Simulation summary

Within r²SCAN molecular dynamics, the recoil ejection of MoF from the surface of clean Mo(100) surface after addition of 7.6 F/nm² (kick along the outward normal to the group MoF as a whole with ligands that it shared with its neighbours, which has 8 Mo-Mo and 1 F-Mo bonds to the surface and whose Mo lies 1.60 Å below the highest atom, 0.79 nm² cell at 0 K) (remark: not checked against measurements) is found to have an estimated outward kinetic energy E_k retained by MoF after ejection by a recoil of 7.767 eV of 0.36 eV and an estimated outward kinetic energy E_k retained by MoF after ejection by a recoil of 10.13 eV of 2.78 eV.